DFT results

diffusion of the interstitial H along the Σ7 (21-30) twin boundary in WC-type TaN; DFT-r2SCAN (remark: not checked against measurements); energy of the defect at the boundary minus that of the same defect in bulk TaN: -1.38 eV